DFT results

formula  space group  system  theory  volume [Å³/atom]
Ga6NP5  No. 156  -1% biaxial strain in the (0001) plane  PET-OMat-S (machine-learned potential)  19.0